At the MACE-MPA-0 (machine-learned potential) level, ordered In2Se0.5S0.5 [No. 166] shows a volume of 28.1 Å³/atom. At the GGA-PBEsol level, InNiSr [No. 62] shows a volume of 22.4 Å³/atom.